Task: estimate the DFT (r2SCAN) result for L-Mg2NF (at p = 10 GPa).
Answer: unit-cell parameter a 4.099 Å, cell length c 9.549 Å, density ρ 3.380 g/cm³, average distance from each atom to its closest neighbor 2.073 Å, minimum distance from N to its nearest neighbors 2.073 Å and distance from nitrogen to the furthest atom in its first coordination sphere 2.074 Å
Experimentally, Mg2NF (tetragonal, I41/amd) at ambient pressure has a = 4.186, c = 10.042 Å (powder X-ray diffraction) and a density of 3.07 g/cm³ (X-ray density, powder X-ray diffraction).

Q: What does DFT-PBEsol give for Ti2VMoC4 (R3m)?
A: The second-order elastic constant C33 is 530.5 GPa, the second-order elastic constant C44 is 221.8 GPa, the Hill-averaged Poisson ratio is 0.228, the isotropic aggregate V_P is 9.585 km/s, the S-wave velocity of the polycrystalline material is 5.687 km/s and the Debye temperature (elastic) is 880.9 K.

Task: estimate the DFT-PBEsol result for PtVGe (P21/m).
Answer: mean atomic volume 14 Å3/atom

Q: What does DFT (r2SCAN) give for PbSr2O4 (P21/m) (at p = 4 GPa) (remark: without LO-TO splitting)?
A: The highest Γ-point phonon frequency is 668 cm-1.

Q: What does hybrid DFT (HSE06) give for PbSnCd2Ge2P2As2 (P1)?
A: The highest Γ-point phonon frequency of the simulation cell is 329.6 cm-1 and the mixing energy relative to CdSnGePAs and CdPbGePAs in the P1 structure is 3.766 meV/atom.

Task: estimate the hybrid DFT (HSE06) result for InCoSi (P21/m).
Answer: calculated E_g 0.0 eV

Q: What does DFT (r2SCAN) give for NiRuW2 (Pmm2) (+2% axial strain in the [001] direction)?
A: The distance from tungsten to the furthest atom in its first coordination sphere is 2.826 Å and the mean transverse normal strain is -0.585 %.

Task: estimate the DFT (LDA) result for Ge2Y2S5 (P-3m1).
Answer: mean atomic volume 21 Å3/atom

Task: estimate the r2SCAN+rVV10 result for HfTe2 (P63mc) ((0001) in-plane biaxial strain of -1%).
Answer: lowest q = 0 optical phonon frequency ν_opt (minus sign if imaginary) 16.32 cm-1

Q: What does DFT (r2SCAN) give for MgK2SiS4 (I-42m)?
A: The mean atomic volume is 23 Å3/atom.

Q: What does DFT-PBEsol give for Cd2Sc (P6/mmm) (remark: without LO-TO splitting)?
A: The highest Γ-point phonon frequency is 171 cm-1.

Task: estimate the DFT (r2SCAN) result for Bi2OS2 (Ibam) (+3% [100]/[001] shear strain).
Answer: average distance from each atom to its closest neighbor 2.435 Å, minimum distance from Bi to its nearest neighbors 2.296 Å and distance from bismuth to the furthest atom in its first coordination sphere 2.391 Å

Task: estimate the MACE-MPA-0 (machine-learned potential) result for PdP2S6 (Pmna).
Answer: highest Γ-point phonon frequency of the simulation cell 513.4 cm-1

Q: What does DFT (r2SCAN) give for LaK2RbBr6 (R3)?
A: The mean atomic volume is 42 Å3/atom.

Q: What does PET-OMat-S (machine-learned potential) give for In4NPSbAs (I-4)?
A: The S-wave velocity of the polycrystalline material is 2.249 km/s and the Debye temperature (elastic) is 252.0 K.

Task: estimate the DFT (r2SCAN) result for Tl3KFr2Cl6 (Amm2).
Answer: calculated smallest direct gap 3.506 eV